DFT results

formula, symmetry, case, method, remark, result
Zr2ScMg, P4mm, -, LDA, doubtful: it includes the strain energy of another functional's geometry, formation energy 0.01 eV/atom
V2FeBaNa2O8, P-3m1, -, r²SCAN, -, net magnetic moment 0.29 μB/atom
ZnIr2Y3Mg3, P31m, "tantalum substitutional on yttrium, sublattice concentration 1/9", r²SCAN, -, density of states within about 0.4 eV of the Fermi level 0.630 states/eV per atom
PtSnO4, P2/m, "neutral tin antisite on the platinum site, 24-atom supercell", DD-RSH-CAM, -, calculated widest gap near the Fermi level 3.128 eV; calculated gap between filled and empty levels 3.128 eV
Sn2HfS3Se3, R3, "ultrathin sheet, 1L nanosheet", HSE06+BSE, -, binding energy of the lowest direct exciton 0.600 eV; energy of the lowest bright exciton 1.114 eV
AuRb3Br2, Immm, -, DD-r2SCANH, -, calculated band gap 5.20 eV
CuThAsO(100), P4/nmm, slab thickness = 5.9 Å, r²SCAN, -, surface energy 1.51 J/m2
InB3P2As2, Amm2, "cadmium substitutional on indium, Cd doping level: 16.7%", PBEsol, -, density of states within about 0.4 eV of the Fermi level 0.081 states/eV per atom
SnZr2, -, "thin (100)-oriented layer, thickness ≈ 8 Å, Al substituted for the outermost Sn", PBEsol, -, mean distance to the nearest neighbour 2.859 Å; height between the outermost atoms 6.204 Å; distance from a replaced site to the nearest atom of the rest of the film 2.831 Å
magnesium diboride, -, "thin (10-11)-oriented layer, thickness ≈ 11 Å, Sc substituted for the outermost Mg", HSE06, -, density of states within about 0.2 eV of the Fermi level 0.153 states/eV per atom
NbIr3, Pm-3m, "Sc substituting for Nb, 1 in 8", HSE06, -, density of states within about 0.4 eV of the Fermi level 0.266 states/eV per atom
wurtzite-derived magnesium germanium nitride, -, "ruthenium substitutional on germanium, sublattice concentration 1/8", HSE06, -, substitution energy 3.29 eV
Al4Ni2MoNb, P-4m2, "neutral nickel antisite on the aluminum site (next to 4 Al, 4 Nb and 4 Ni), 32-atom supercell", HISS, -, density of states within about 0.4 eV of the Fermi level 0.529 states/eV per atom
CuSr2O2At, R-3m, "neutral astatine vacancy defect, relative to the pure elements, supercell of 42 atoms", r²SCAN, -, formation energy 3.56 eV
InPdTb(10-10), P-62m, slab thickness = 6.6 Å, PBEsol, -, net magnetic moment 1.97 μB/atom
Al8AgWTi2, P4mm, "germanium substitutional on aluminum (next to 8 Al and 4 W), sublattice concentration 1/16", MS0, -, density of states within about 0.4 eV of the Fermi level 0.530 states/eV per atom